DFT results

silicon diselenide (SiSe2) (space group P4_2/mnm, no. 136)
functional: GGA-PBEsol
total-energy difference E − E_P6222: 40.20 meV atom⁻¹

stannic oxide (SnO2) (space group P3_121, no. 152)
functional: GGA-PBE
total-energy difference E − E_P6222: -140.0 meV atom⁻¹

tantalum disilicide (TaSi2) (space group P6/mmm, no. 191)
functional: GGA-PBEsol
total-energy difference E − E_P6222: 499.7 meV atom⁻¹

cadmium(II) fluoride (CdF2) (space group P3_121, no. 152)
functional: GGA-PBEsol
total-energy difference E − E_P6222: -90.35 meV atom⁻¹

Mg2Ni (space group I4/mcm)
functional: LDA (VWN)
remark: doubtful: it includes the strain energy of another functional's geometry
total-energy difference E − E_P6222: 3.36 meV atom⁻¹